DFT results

Calculations on BC2N (Cm) with DFT-HSE06 yield a calculated direct band gap of 0.94 eV.

With r2SCAN+rVV10, we obtain for AsCsS6 (Pmn21) a calculated direct band gap of 2.30 eV.

With DFT-HSE06, we obtain for FHfN (Pmmn) a calculated direct band gap of 3.47 eV and a calculated band gap with SOC of 3.48 eV.

With r2SCANh, we obtain for MoO8Sb2 (P21) a calculated direct band gap of 2.66 eV, a ρ of 6.00 g/cm^3 and an energy above the convex hull of competing phases of 42 meV per atom.

Calculations on K2NbO6Ta (P4mm) with DFT-HSE06 yield a calculated direct band gap of 3.23 eV and a calculated band gap with SOC of 3.18 eV. Experiment gives KTa0.5Nb0.5O3 (alloy) a band gap of 3.6 eV.

With DFT-PBEsol, we obtain for LiNbO5Si (Cmme) a calculated direct band gap of 3.65 eV.

Calculations on NaAlO2 (Pna21) with DFT-r2SCAN yield a calculated direct band gap of 4.71 eV.

With DFT-HSE06, we obtain for Be2SiS2Br4 (Ibam) a calculated direct band gap of 4.96 eV.

Calculations on LiInTe2 (Pna21) with DFT-r2SCAN yield a calculated direct band gap of 1.96 eV. When LiInTe2 (chalcopyrite, I-42d) is measured, the band gap is 1.46 eV.

With DFT-HSE06, we obtain for cadmium indium sulfide (Fd-3m) a calculated direct band gap of 2.43 eV. Measurements on it find a smallest direct gap of 2.62 eV (300 K, absorption).

Calculations on AlCs2F6Tl (Fm-3m) with DFT-HSE06 yield a calculated direct band gap of 6.99 eV.

With DFT-HSE06, we obtain for B2Ba2MgO6 (R-3m) a calculated direct band gap of 6.74 eV.

Calculations on AlCrS4Zn (P3m1) with DFT-HSE06 yield a calculated direct band gap of 1.37 eV.

With DFT-HSE06, we obtain for BiMg4Se2I (I-4) a calculated direct band gap of 2.01 eV.

With HSE06+D3, we obtain for HgI2Si (Pmma) a calculated direct band gap of 1.81 eV, a calculated band gap with SOC of 1.74 eV, a ρ of 5.10 g/cm^3 and an energy above the convex hull of competing phases of 147 meV per atom.

Calculations on CuHgInTe3 (Cm) with DFT-HSE06 yield a calculated direct band gap of 0.55 eV and a calculated band gap with SOC of 0.32 eV.

Calculations on KMo2Nb3O14 (R-3m) with DFT-HSE06 yield a calculated direct band gap of 3.64 eV, a calculated band gap with SOC of 3.60 eV, a ρ of 3.77 g/cm^3 and an energy above the convex hull of competing phases of -18 meV per atom.

Calculations on O13Sr5V3 (P-6) (without spin polarization) with r2SCAN+U yield a calculated direct band gap of 2.53 eV.

With DFT-r2SCAN, we obtain for Al3BN4 (Pc) a calculated direct band gap of 4.29 eV.

With DFT-HSE06, we obtain for barium oxide (P-6m2) a calculated direct band gap of 3.56 eV. When BaO (NaCl type, Fm-3m) is measured, the smallest direct gap is 3.98 eV (single crystal, 2 K, direct gap at X point).

With DFT-HSE06, we obtain for ordered Mg0.5Cd0.5S (Pna21) a calculated direct band gap of 3.38 eV.

With DFT-HSE06, we obtain for luzonite-type In0.25Ga0.75P a calculated direct band gap of 2.04 eV, a calculated band gap with SOC of 2.00 eV, a ρ of 4.30 g/cm^3 and an energy above the convex hull of competing phases of 24 meV per atom.

With r2SCAN+U, we obtain for Cu3O4 (P4/mnc) a calculated direct band gap of 0.89 eV.

With DFT-HSE06, we obtain for F9Ge2Nb (P-3c1) a calculated direct band gap of 4.39 eV and a calculated band gap with SOC of 4.36 eV.

Calculations on KB9As2P8 (C222) with DFT-HSE06 yield a calculated direct band gap of 2.07 eV.

Calculations on AsGa2O8V (Amm2) with DFT-HSE06 yield a calculated direct band gap of 4.68 eV.

With DFT-HSE06, we obtain for Ga9Sb7Se9 (R3) a calculated direct band gap of 1.26 eV and a calculated band gap with SOC of 1.11 eV.

With r2SCAN+U+rVV10, we obtain for CaO8Ti4 (P-1) a calculated direct band gap of 0.89 eV.

Calculations on CaSnS2 (R-3m) with DFT-HSE06 yield a calculated direct band gap of 1.79 eV and a calculated band gap with SOC of 1.75 eV.

Calculations on ordered Mg0.25Cd0.75Te (I-42m) with DFT-HSE06 yield a calculated direct band gap of 1.95 eV.

With DFT-HSE06, we obtain for As2Ca2CdSZn (R3m) a calculated direct band gap of 1.59 eV and a calculated band gap with SOC of 1.49 eV.

With DFT-HSE06, we obtain for ordered Sn0.5Ge0.5Te (R3m) a calculated direct band gap of 0.76 eV and a calculated band gap with SOC of 0.40 eV.